Calculated properties

* CHOH on the Al-terminated (100) surface of NiAl: r2SCAN+rVV10//rev-vdW-DF2 (remark: the same calculation in rev-vdW-DF2 missed its lab check) E_form (ref. CH4(g), H2O(g), H2(g)) 0.90 eV
* a single Nb adatom on Fe(100): transition-state theory on r2SCAN+rVV10 with RPBE's prefactor (remark: this method missed its lab check on barriers; functionals disagree on its spin; the prefactor is assumed, and may be tenfold off) exchange rate per path with a surface atom at 25 °C 0.00023 s⁻¹, exchange rate per path with a surface atom at 100 °C 0.35 s⁻¹, exchange rate per path with a surface atom at 250 °C 1500 s⁻¹, exchange rate per path with a surface atom at 400 °C 160000 s⁻¹
* 3C-SiC (F-43m), Rh on Si's site, net spin 0 μB at charge +1 and 1 μB at charge 0: r2SCAN (remark: such barriers missed their lab check, and real ones can be far lower) activation barrier for capture of an electron at charge +1, Marcus model 0.01 eV, classical hole capture barrier at charge 0 from the configuration coordinate diagram 1.32 eV, non-radiative hole-capture barrier by Marcus theory, starting from charge state 0 1.14 eV
* N on Si's site with added H near the interface of SiO2 on Si0.75Ge0.25(001) strained to Si, 3.8 Å into the Si0.75Ge0.25 from interface 1: HSE06 (remark: one site in one model) total spin moment in charge state -1 1 μ_B, largest atomic Hirshfeld spin population, on Si, charge state -1 0.45 μ_B
* pristine molybdenum (110) substrate, O atom (bonded to C and Hf) of intact adsorbed Hf(OEt)4, adsorption density 0.65 nm⁻²: r2SCAN ΔSCF on r2SCAN+rVV10 geometries (remark: not checked against measurements) core-level O 1s binding-energy shift (relative to O bonded to C and Hf in gaseous Hf(OEt)4, a mean over 4 such atoms, after adding the adsorbate-free surface's work function) -0.61 eV, initial-state part of the O 1s shift (relative to O bonded to C and Hf in gaseous Hf(OEt)4, a mean over 4 such atoms, after adding the adsorbate-free surface's work function) 1.27 eV, final-state (screening) part of the O 1s shift (relative to O bonded to C and Hf in gaseous Hf(OEt)4, a mean over 4 such atoms, after adding the adsorbate-free surface's work function) -1.88 eV
* reaction Al(C2H5)* → Al* + C2H5* on Al/Cu-terminated η2-CuAl(001) (axes b < c < a): optB88-vdW//rev-vdW-DF2 (remark: the same calculation in rev-vdW-DF2 missed its lab check) reaction barrier measured from the adsorbed reactant 0.32 eV
* Mn at the coincidence interface of Cu(111) with two sheets of 2H-MoS2, ground-state solute site, one solute per 1.04 nm² of interface, lattice-matched at 19:12 surface cells with a 6.6° twist, MoS2 strained by -0.2% and -0.2%: r2SCAN+rVV10 (remark: an idealized interface, with no sites tried inside the MoS2) smallest Mn-Cu spacing around the Mn solute 2.54 Å, net Bader charge of the Mn solute 0.71 e, m_Hirshfeld of the Mn solute 3.83 μ_B, Voronoi polyhedral volume of the Mn solute atom 11.8 Å3
* a-In–Ga–Zn–O with cation ratio In:Ga:Zn = 1:3:6, Ga atom (bonded to 4 O; 3.97 Å from the defect) at an O vacancy (charge +2; the missing O was bonded to 4 Zn; nearest metals Zn at 2.4 Å, Zn at 2.8 Å, Zn at 3.0 Å, Zn at 3.1 Å and Ga at 3.6 Å): r2SCAN (remark: not checked against measurements; a learned potential made the glass; includes a lasting rearrangement of the glass; without the cell's charged background, about 0.2 eV higher per unit of positive charge; with the core hole its sign may differ) ΔE_B(Ga 1s, initial state) with respect to the pristine-film Ga average -0.30 eV, change in the atom's initial-state Ga 1s binding energy on introducing the defect -0.03 eV
* β-gallia (C2/m, no. 12), Hf_Ga–Mg_Ga center, charge +1, spin 1/2, on the Ga site with 6 O at a mean 2.00 Å and the Ga site with 6 O at a mean 2.00 Å, about C1 symmetry, nucleus: O with 3 Ga at 1.85 to 1.93 Å, 2.75 Å from the atom with the most spin: HSE06 smallest-magnitude principal value of the ¹⁷O hyperfine tensor 0.68 MHz, intermediate-magnitude principal value of the ¹⁷O hyperfine tensor 0.86 MHz, ¹⁷O A-tensor eigenvalue of largest magnitude -18.1 MHz, core-polarisation term of the isotropic ¹⁷O HFCC 4.95 MHz
* silicon(IV) oxide (P3_121, no. 152), (11-20) face, α-quartz structure, 17.2 Å slab, relaxed in the 1×1 cell, a corrugated cut whose sides interlock by 1.41 Å, with O outermost on both sides, on one of the slab's two faces, for the Si atom 0.82 Å below the outermost atom: r2SCAN (remark: may depend on the slab's thickness; the slab may have begun to change phase, so it may depend on the thickness; the clean faces are a reconstruction, which may need heat to form) atomic displacement along the outward surface normal from the bulk-truncated position -1.12 Å, lateral atomic relaxation from the bulk-truncated position 1.26 Å, net Bader charge 3.22 e, shortest Si-O interatomic distance 1.645 Å
* gaseous Cr(acac)2, name: bis(acetylacetonato)chromium: G0W0@ωB97X-D3(BJ)//ωB97X-D3(BJ) (remark: not checked against measurements) electron binding energy of occupied level 13, numbered downward from the highest with degenerate levels taken together 12.6 eV, electron binding energy of occupied level 14, numbered downward from the highest with degenerate levels taken together 13.0 eV, electron binding energy of occupied level 15, numbered downward from the highest with degenerate levels taken together 13.5 eV, electron binding energy of occupied level 16, numbered downward from the highest with degenerate levels taken together 13.6 eV, electron binding energy of occupied level 17, numbered downward from the highest with degenerate levels taken together 14.1 eV, electron binding energy of occupied level 18, numbered downward from the highest with degenerate levels taken together 14.2 eV
* Si(111)(2×2) + 15.6 Br/nm², adsorbed on the bare adatom–rest-atom surface, 1.53 nm^2 surface supercell: HSE06//r2SCAN+rVV10 (remark: a rebuilt layer, which a real surface needn't reach; r2SCAN+rVV10 missed its lab check on level shifts) shift of the vacuum level from the unmodified surface, relative to the potential deep in the slab 1.09 eV
* hafnium zirconate (Pc, no. 7), Si_Hf–V_O center, polar orthorhombic phase, Hf and Zr in alternate (001) planes, charge +1, spin 1/2, on the O site with 2 Hf and 2 Zr at a mean 2.19 Å, about C1 symmetry, nucleus: Si with 5 O at 1.72 to 1.87 Å, part of the defect, 3.79 Å from the atom with the most spin: PBEsol on HSE06 geometries (remark: this charge is never the stable one) spin-up minus spin-down electron count in the atom's Voronoi cell 0.001 electrons
* wurtzite zinc monoxide, Ag_Zn–Na_Zn center, charge 0, spin 1, about Cs symmetry, nucleus: O with 3 Zn at 1.99 to 2.02 Å and 1 Ag at 2.10 Å, 2.1 Å from the atom with the most spin, mean of 2 alike: r2SCAN on HSE06 geometries ¹⁷O quadrupolar coupling constant C_Q -3.67 MHz, spin-up minus spin-down electron count in the atom's Voronoi cell 0.264 electrons
* MgZnO2 (Pmc21) with 6.25% of the Mg sites occupied by Ga (1.3×10²¹ cm⁻³), ordered alloy, periodic dopants in charge state q = 0, undoped lattice parameters from r2SCAN, w/o SOC: r2SCAN (remark: the same calculation in HSE06 missed its lab check) electron optical effective mass along a from the rigid bands of the pristine host at equal carrier density 0.496 m0, electron optical effective mass along b from the rigid bands of the pristine host at equal carrier density 0.516 m0, c-axis optical effective mass of the undoped host at the same electron density in the rigid-band approximation 0.505 m0
* gas-phase ligand-exchange reaction HfI4 + SiH(CH3)3 → HfHI3 + SiI(CH3)3: ωB97M-V//ωB97X-D3(BJ) κ_Eckart (highest TS, 100 °C) 1, κ_Eckart (highest TS, 200 °C) 1, κ_Eckart (highest TS, 300 °C) 1, κ_Eckart (highest TS, 400 °C) 1